At the GFN1-xTB (tight binding) level, wurtzite SiGe (No. 186) (uniaxially strained by -1.5% along [1-100]) shows a lowest optical-branch frequency at the BZ center (negative for an imaginary mode) of 61.82 cm⁻¹.
According to PBE+D3, rutile SnO2 (+1% isotropic strain within the (001) plane) has a lowest optical-branch frequency at the BZ center (negative for an imaginary mode) of 93.22 cm⁻¹.
At the r2SCAN level, VCoSi (F-43m) (+3% biaxial strain in the (001) plane) shows a lowest optical-branch frequency at the BZ center (negative for an imaginary mode) of 271.0 cm⁻¹.
At the SevenNet-l3i5 (machine-learned potential) level, Sr2ZrSnO6 (No. 53) shows a lowest optical-branch frequency at the BZ center (negative for an imaginary mode) of -72.91 cm⁻¹.
At the PBEsol level, Al3NO3 (No. 166) (uniaxially strained by +2% along [0001], zero transverse strain) shows a lowest optical-branch frequency at the BZ center (negative for an imaginary mode) of 208.8 cm⁻¹ and a ⟨ε∞⟩ of 3.679.
At the r2SCAN level, LaH2F (No. 191) shows a lowest optical-branch frequency at the BZ center (negative for an imaginary mode) of 60.95 cm⁻¹ and a ⟨ε∞⟩ of 3.563.
According to PET-OMAD-S (machine-learned potential), AgLiClBr (No. 156) (+3% biaxial strain parallel to (10-10), zero out-of-plane strain) has a lowest optical-branch frequency at the BZ center (negative for an imaginary mode) of 42.96 cm⁻¹.
According to PBEsol, Cd2SSe (P3m1) has a lowest optical-branch frequency at the BZ center (negative for an imaginary mode) of 36.99 cm⁻¹.
According to rev-vdW-DF2, InGaAsSb (No. 25) (remark: doubtful: the pseudopotential, basis or grid may have caused an error) has a lowest optical-branch frequency at the BZ center (negative for an imaginary mode) of -28.75 cm⁻¹.
At the MACE-MPA-0 (machine-learned potential) level, Co3Cu3Sn2 (No. 25) shows a lowest optical-branch frequency at the BZ center (negative for an imaginary mode) of 82.39 cm⁻¹.
At the PBEsol level, Cu2CN2 (No. 139) (-0.75% isotropic strain within the (100) plane) shows a lowest optical-branch frequency at the BZ center (negative for an imaginary mode) of 51.82 cm⁻¹.
At the PBEsol level, TiAl (No. 129) shows a lowest optical-branch frequency at the BZ center (negative for an imaginary mode) of 105.0 cm⁻¹.